Simulation summary

formula & case & functional & remark & core-level Zr 3d5/2 binding energy (from the vacuum level of the adsorbate-free surface, calibrated to one measured line) [eV] \\
\hline
pristine monoclinic ZrO2(-111) & surface Zr atom (bonded to 6 O, and to F of the adsorbate; 1.1 Å below the adsorbate-free surface's top heavy atom) beside intact adsorbed XeF2, adsorbed at an areal density of 0.75/nm² & PBEsol ΔSCF on r²SCAN+rVV10 geometries & its lab check passed, but had no case like this; its calibration, in a metal, may not carry over; at best metastable, as a reacted form is lower; less sure for a transition metal in a compound & 186.71 \\